First-principles data

formula	space group	system	theory	result	observed
TaTiNbMo₃	P2₁/m	-	r²SCAN	density 10.22 g/cm³; mean distance to the nearest neighbour 2.728 Å; lattice constant a 6.473 Å; lattice constant b 3.200 Å; lattice constant c 10.04 Å; β of the conventional cell 107.7 °	-
YNi₄Si₆	I4̄2m	-	r²SCAN	density 5.312 g/cm³; mean distance to the nearest neighbour 2.299 Å; lattice constant a 6.062 Å; lattice constant c 8.374 Å; mean distance from the Ni site to its 8 nearest neighbours 2.404 Å	-
B1 NaF	-	+1.6% biaxial strain in the (001) plane	GGA-PBEsol	density 2.743 g/cm³; mean distance to the nearest neighbour 2.299 Å; shortest distance from F to its first shell of neighbours 2.299 Å; longest distance from F to its first shell of neighbours 2.351 Å; strain normal to the (001) plane -0.648 %	unstrained NaF (villiaumite, Fm-3m): density 2.78 g/cm³
HfSe₂	R3̄m	-	r²SCAN+D3(BJ)	density 7.353 g/cm³; mean distance to the nearest neighbour 2.662 Å; lattice constant a 3.746 Å; lattice constant c 56.28 Å; mean distance from the Hf site to its 6 nearest neighbours 2.663 Å	HfSe2 (P-3m1): density 7.46 g/cm³
In₃B₃N₄P₂	P3m1	-	r²SCAN+rVV10	density 5.347 g/cm³; mean distance to the nearest neighbour 1.798 Å; lattice constant a 3.066 Å; lattice constant c 18.88 Å; mean distance from the In site to its first shell of neighbours 2.084 Å	-
PtAuSb₂	P3̄m1	-	r²SCAN	density 11.75 g/cm³; mean distance to the nearest neighbour 2.775 Å; lattice constant a 4.305 Å; lattice constant c 5.598 Å; mean distance from the Sb site to its 6 nearest neighbours 2.857 Å	-
IrCu₄	Immm	-	GGA-PBEsol	density 12.30 g/cm³; mean distance to the nearest neighbour 2.497 Å; lattice constant a 2.533 Å; lattice constant b 3.685 Å; lattice constant c 12.91 Å; mean distance from the Cu site to its 12 nearest neighbours 2.567 Å	-
PbS	I4/mmm	-	r²SCAN+rVV10	density 7.558 g/cm³; mean distance to the nearest neighbour 2.970 Å; lattice constant a 4.201 Å; lattice constant c 5.959 Å; mean distance from the S site to its 3 nearest neighbours 2.970 Å	PbS (cubic, Fm-3m): density 7.5 g/cm³
BaNbAs₂	R3̄m	-	r²SCAN	density 6.387 g/cm³; mean distance to the nearest neighbour 2.815 Å; lattice constant a 3.925 Å; lattice constant c 22.22 Å; mean distance from the As site to its 3 nearest neighbours 2.687 Å	-
Hf₃GeO₈	I4̄2m	-	HSE	density 9.439 g/cm³; mean distance to the nearest neighbour 1.936 Å; lattice constant a 4.984 Å; lattice constant c 10.43 Å; mean distance from the Ge site to its 4 nearest neighbours 1.772 Å	-
Mg3CdWO6	R3m	-	r²SCAN	density 5.553 g/cm³; mean distance to the nearest neighbour 1.951 Å; lattice constant a 3.345 Å; lattice constant c 43.08 Å; mean distance from the W site to its 5 nearest neighbours 1.976 Å	-
C₆H₂₈N₆S₆Pb₂	P1̄	-	GGA-PBEsol	density 2.449 g/cm³; mean distance to the nearest neighbour 1.285 Å; lattice constant a 8.953 Å; lattice constant b 10.69 Å; lattice constant c 12.17 Å; mean distance from the Pb site to its 4 nearest neighbours 2.505 Å	-
Sr3As2	Fdd2	-	GGA-PBEsol	density 3.841 g/cm³; mean distance to the nearest neighbour 3.051 Å; lattice constant a 10.63 Å; lattice constant b 11.87 Å; lattice constant c 11.31 Å; shortest distance from Sr to another atom 3.043 Å	-
Mg₄GaPb₅	P4/mmm	-	r²SCAN	density 7.808 g/cm³; mean distance to the nearest neighbour 3.237 Å; lattice constant a 3.491 Å; lattice constant c 20.99 Å; mean distance from the Pb site to its 12 nearest neighbours 3.324 Å	-
Ca2OsBiO6	R-3	-	r²SCAN	density 6.899 g/cm³; mean distance to the nearest neighbour 2.085 Å; lattice constant a 5.883 Å; lattice constant c 13.86 Å; mean distance from the Ca site to its 9 nearest neighbours 2.709 Å	-
Ti₂HfMoC₄	C2/m	-	r²SCAN	density 8.106 g/cm³; mean distance to the nearest neighbour 2.176 Å; lattice constant a 10.33 Å; lattice constant b 3.120 Å; lattice constant c 5.401 Å; β of the conventional cell 100.2 °	-
MnAl	Pm3̄m	+1% biaxial strain in the (110) plane	r²SCAN	density 4.832 g/cm³; mean distance to the nearest neighbour 2.622 Å; shortest distance from Mn to its first shell of neighbours 2.622 Å; longest distance from Mn to its first shell of neighbours 2.647 Å; strain normal to the (110) plane -0.400 %	unstrained MnAl (τ (L1_0), P4/mmm): density 5.2 g/cm³
Co3Ni4	C2/m	-	r²SCAN	density 9.194 g/cm³; mean distance to the nearest neighbour 2.438 Å; lattice constant a 7.878 Å; lattice constant b 3.534 Å; lattice constant c 5.368 Å; β of the conventional cell 95.92 °	-
GeSc₄STe₆	P3̄m1	-	r²SCAN+rVV10	density 5.200 g/cm³; mean distance to the nearest neighbour 2.851 Å; lattice constant a 4.060 Å; mean distance from the Sc site to its 6 nearest neighbours 2.880 Å	-
LaIr2Zn2	I4/mmm	-	r²SCAN	density 11.73 g/cm³; mean distance to the nearest neighbour 2.619 Å; lattice constant a 4.451 Å; lattice constant c 9.346 Å; mean distance from the Zn site to its 5 nearest neighbours 2.480 Å	-
CIn₄Cl₆O	R3m	-	r²SCAN+rVV10	density 3.281 g/cm³; mean distance to the nearest neighbour 2.178 Å; lattice constant a 13.13 Å; lattice constant c 7.118 Å; mean distance from the In site to its first shell of neighbours 2.498 Å	-
Cd4SSe2Te	I-4m2	-	r²SCAN	density 6.698 g/cm³; mean distance to the nearest neighbour 2.787 Å; lattice constant a 5.757 Å; lattice constant c 11.48 Å; mean distance from the Cd site to its 6 nearest neighbours 2.877 Å	-
Ta₂IrO₆	P3̄m1	-	r²SCAN	density 11.54 g/cm³; mean distance to the nearest neighbour 2.094 Å; lattice constant a 3.415 Å; lattice constant c 9.262 Å; mean distance from the Ta site to its 8 nearest neighbours 2.106 Å	-
TlNiScF₆	P312	-	r²SCAN	density 4.624 g/cm³; mean distance to the nearest neighbour 2.100 Å; lattice constant a 5.405 Å; lattice constant c 5.990 Å; mean distance from the Sc site to its 6 nearest neighbours 2.033 Å	-